compound  case  method  remark  result
clean monoclinic HfO2(001)  ordered monolayer of the phosphonic acid C11H26NO3P (R-PO(OH)2 → RPO3H* + H*, R = 11-aminoundecyl, H* on a surface anion), areal density 3.79 nm⁻², 1-molecule supercell  BEEF-vdW on rev-vdW-DF2 geometries  not checked against measurements; the surface may rebuild to a lower form  monolayer formation energy per molecule from the uncoated substrate and the vapor (negative values favorable) -3.32 eV
clean (10-10) facet of AlN  ordered monolayer of the carboxylic acid C8H8O2 (R-COOH → RCOO* + H*, R = benzyl, H* on a surface anion), areal density 2.59 nm⁻², 2-molecule supercell  rev-vdW-DF2  not checked against measurements  monolayer formation energy per molecule from the uncoated substrate and the vapor (negative values favorable) -4.99 eV; energy change per unit area on reaction of the gas with the uncoated surface (negative if energy is released) -12.9 eV/nm²
(111) face of bare aluminum  ordered monolayer of the carboxylic acid C13H26O2 (R-COOH → RCOO* + ½ H2, R = dodecyl), areal density 4.15 nm⁻², 2-molecule supercell  rev-vdW-DF2  not checked against measurements; a thicker slab binds a little more weakly  monolayer formation energy per molecule from the uncoated substrate and the vapor (negative values favorable) -2.72 eV; energy change per unit area on reaction of the gas with the uncoated surface (negative if energy is released) -11.3 eV/nm²
clean (101) facet of anatase-phase TiO2  ordered monolayer of the carboxylic acid C12H25NO2 (R-COOH → RCOO* + H*, R = 11-aminoundecyl, H* on a surface anion), areal density 3.45 nm⁻², 2-molecule supercell  r²SCAN+rVV10 on rev-vdW-DF2 geometries  not checked against measurements  monolayer formation energy per molecule from the uncoated substrate and the vapor (negative values favorable) -2.34 eV
(111) face of bare nickel  ordered monolayer of the sulfonic acid C6H6O3S (R-SO3H → RSO3* + ½ H2, R = phenyl), areal density 4.81 nm⁻², 2-molecule supercell  r²SCAN+rVV10 on rev-vdW-DF2 geometries  not checked against measurements  monolayer formation energy per molecule from the uncoated substrate and the vapor (negative values favorable) -1.93 eV; work function of the bare surface 5.03 eV
bare La2O3(0001) in its hexagonal polymorph  ordered monolayer of the phosphonic acid C18H39O3P (R-PO(OH)2 → RPO3H* + H*, R = octadecyl, H* on a surface anion), areal density 3.74 nm⁻², 2-molecule supercell  optB88-vdW on rev-vdW-DF2 geometries  not checked against measurements; protons moved, so the layer isn't quite the equation's product; includes a rearrangement of the surface  monolayer formation energy per molecule from the uncoated substrate and the vapor (negative values favorable) -5.63 eV
(110) face of bare niobium  ordered monolayer of the thiol C12H26S (R-SH → RS* + ½ H2, R = dodecyl), areal density 4.34 nm⁻², 1-molecule supercell  BEEF-vdW on rev-vdW-DF2 geometries  not checked against measurements  monolayer formation energy per molecule from the uncoated substrate and the vapor (negative values favorable) -3.26 eV; work function of the bare surface 4.68 eV
(111) face of bare platinum  ordered monolayer of the phosphonic acid C6H6F9O3P (R-PO(OH)2 → RPO3H* + ½ H2, R = 1H,1H,2H,2H-perfluorohexyl), areal density 3.75 nm⁻², 1-molecule supercell  BEEF-vdW on rev-vdW-DF2 geometries  not checked against measurements  monolayer formation energy per molecule from the uncoated substrate and the vapor (negative values favorable) -0.81 eV; work function of the bare surface 5.92 eV
clean (110) facet of RuAl  ordered monolayer of the alcohol C12H26O (R-OH → RO* + ½ H2, R = dodecyl), areal density 3.19 nm⁻², 2-molecule supercell  r²SCAN+rVV10 on rev-vdW-DF2 geometries  not checked against measurements; r2SCAN+rVV10's magnetism here may be an artefact  monolayer formation energy per molecule from the uncoated substrate and the vapor (negative values favorable) -1.97 eV; work function of the bare surface 4.81 eV
bare WC(0001), ending in W  ordered monolayer of the carboxylic acid C7H6O2 (R-COOH → RCOO* + ½ H2, R = phenyl), areal density 3.9 nm⁻², 2-molecule supercell  BEEF-vdW on rev-vdW-DF2 geometries  not checked against measurements; a carboxylate has bent over, and binds through its carbon too; a ring has leant over, and binds through its carbons  monolayer formation energy per molecule from the uncoated substrate and the vapor (negative values favorable) -1.97 eV
clean (110) facet of NiAl  ordered monolayer of the carboxylic acid C5H10O2 (R-COOH → RCOO* + ½ H2, R = butyl), areal density 4.33 nm⁻², 1-molecule supercell  BEEF-vdW on rev-vdW-DF2 geometries  not checked against measurements  monolayer formation energy per molecule from the uncoated substrate and the vapor (negative values favorable) -1.63 eV; work function of the bare surface 4.93 eV
bare tetragonal SrTiO3(001), TiO2-ended  ordered monolayer of the amine C6H7N (R-NH2 → RNH2*, R = phenyl), areal density 3.3 nm⁻², 1-molecule supercell  optB88-vdW on rev-vdW-DF2 geometries  not checked against measurements  monolayer formation energy per molecule from the uncoated substrate and the vapor (negative values favorable) -1.55 eV
clean (10-10) facet of GaN  ordered monolayer of the carboxylic acid C19H38O2 (R-COOH → RCOO* + H*, R = octadecyl, H* on a surface anion), areal density 3.04 nm⁻², 1-molecule supercell  rev-vdW-DF2  not checked against measurements  monolayer formation energy per molecule from the uncoated substrate and the vapor (negative values favorable) -4.80 eV; energy change per unit area on reaction of the gas with the uncoated surface (negative if energy is released) -14.6 eV/nm²
(100) face of bare copper  ordered monolayer of the amine C10H6F17N (R-NH2 → RNH2*, R = 1H,1H,2H,2H-perfluorodecyl), areal density 2.25 nm⁻², 1-molecule supercell  optB88-vdW on rev-vdW-DF2 geometries  not checked against measurements  monolayer formation energy per molecule from the uncoated substrate and the vapor (negative values favorable) -1.96 eV
bare MgO(100)  ordered monolayer of the sulfonic acid C8H18O3S (R-SO3H → RSO3* + H*, R = octyl, H* on a surface anion), 4.55 molecules per nm², 2 per cell  BEEF-vdW on rev-vdW-DF2 geometries  not checked against measurements  monolayer formation energy per molecule from the uncoated substrate and the vapor (negative values favorable) -2.10 eV
bare rutile SnO2(110)  ordered monolayer of the amine C4H11N (R-NH2 → RNH2*, R = butyl), areal density 4.66 nm⁻², 2-molecule supercell  optB88-vdW on rev-vdW-DF2 geometries  not checked against measurements; sensitive to the slab's thickness; not every molecule is bonded to the surface  monolayer formation energy per molecule from the uncoated substrate and the vapor (negative values favorable) -1.73 eV
bare monoclinic ZrO2(001)  ordered monolayer of the thiol C18H38S (R-SH → RS* + H*, R = octadecyl, H* on a surface anion), 2.48 molecules per nm², 2 per cell  optB88-vdW on rev-vdW-DF2 geometries  not checked against measurements; the surface may rebuild to a lower form; includes a rearrangement of the surface  monolayer formation energy per molecule from the uncoated substrate and the vapor (negative values favorable) -3.48 eV
clean (100) facet of TiN  ordered monolayer of the alkyne C20H38 (R-C≡CH → RCC* + ½ H2, R = octadecyl), areal density 3.74 nm⁻², 1-molecule supercell  rev-vdW-DF2  not checked against measurements  monolayer formation energy per molecule from the uncoated substrate and the vapor (negative values favorable) -1.77 eV; energy change per unit area on reaction of the gas with the uncoated surface (negative if energy is released) -6.6 eV/nm²; work function of the bare surface 3.20 eV
bare Rh(111)  ordered monolayer of the carboxylic acid C7H5F9O2 (R-COOH → RCOO* + ½ H2, R = 1H,1H,2H,2H-perfluorohexyl), 2.3 molecules per nm², 1 per cell  rev-vdW-DF2  not checked against measurements  monolayer formation energy per molecule from the uncoated substrate and the vapor (negative values favorable) -1.21 eV; energy change per unit area on reaction of the gas with the uncoated surface (negative if energy is released) -2.8 eV/nm²; work function of the bare surface 5.46 eV
unpassivated (10-10) face of wurtzite ZnO  ordered monolayer of the carboxylic acid C13H23F3O2 (R-COOH → RCOO* + H*, R = 12,12,12-trifluorododecyl, H* on a surface anion), areal density 2.98 nm⁻², 1-molecule supercell  rev-vdW-DF2  not checked against measurements  monolayer formation energy per molecule from the uncoated substrate and the vapor (negative values favorable) -3.25 eV; energy change per unit area on reaction of the gas with the uncoated surface (negative if energy is released) -9.7 eV/nm²
clean β-Ga2O3 (010) surface  ordered monolayer of the phosphonic acid C6H7O3P (R-PO(OH)2 → RPO3H* + H*, R = phenyl, H* on a surface anion), areal density 1.46 nm⁻², 1-molecule supercell  BEEF-vdW on rev-vdW-DF2 geometries  not checked against measurements; the uncoated surface has a lower, rebuilt form; protons moved, so the layer isn't quite the equation's product  monolayer formation energy per molecule from the uncoated substrate and the vapor (negative values favorable) -3.91 eV
bare rutile GeO2(110)  ordered monolayer of the carboxylic acid C11H5F17O2 (R-COOH → RCOO* + H*, R = 1H,1H,2H,2H-perfluorodecyl, H* on a surface anion), areal density 2.24 nm⁻², 2-molecule supercell  optB88-vdW on rev-vdW-DF2 geometries  not checked against measurements; sensitive to the slab's thickness  monolayer formation energy per molecule from the uncoated substrate and the vapor (negative values favorable) -3.24 eV
(110) face of bare tantalum  ordered monolayer of the carboxylic acid C12H25NO2 (R-COOH → RCOO* + ½ H2, R = 11-aminoundecyl), areal density 4.35 nm⁻², 1-molecule supercell  BEEF-vdW on rev-vdW-DF2 geometries  not checked against measurements; a carboxylate has bent over, and binds through its carbon too  monolayer formation energy per molecule from the uncoated substrate and the vapor (negative values favorable) -3.61 eV
bare Re(0001)  ordered monolayer of the phosphonic acid C8H19O3P (R-PO(OH)2 → RPO3H* + ½ H2, R = octyl), 4.36 molecules per nm², 2 per cell  BEEF-vdW on rev-vdW-DF2 geometries  not checked against measurements  monolayer formation energy per molecule from the uncoated substrate and the vapor (negative values favorable) -2.18 eV; work function of the bare surface 5.24 eV